Calculated properties

According to r2SCAN with half a core hole, an O atom (neighbours Ga at 1.92 Å (which has 3 O), Zn at 1.93 Å (3 O), Zn at 1.94 Å (4 O), Zn at 2.08 Å (4 O); 2.83 Å from the defect) at an O vacancy (charge 0; the missing O was bonded to 2 Ga and 1 Zn; nearest metals Ga at 1.5 Å, Ga at 1.6 Å, Zn at 1.9 Å, Zn at 3.1 Å and Ga at 3.7 Å) in low-density amorphous structure of InGaZnO4 at 5.24 grams per cubic centimetre (broadening = 1 eV, energy calibrated to expt. ZnO peak) (remark: such values missed their lab check; a learned potential made the glass) has an O K-edge absorption onset at a cross section of 0.25 Mb of 532.29 eV, a spectral centroid Ec of the oxygen K-edge absorption in the range 528 to 548 eV of 539.16 eV, a location of the 1st of 4 maxima in the O K-edge absorption cross-section of 534.5 eV, an O K-edge XAS peak position (peak 2 of 4) of 536.8 eV, an O K-edge XAS peak energy E_peak (3rd of 4) of 539.9 eV and an O K-edge XANES peak energy (peak 4 of 4) of 545.0 eV.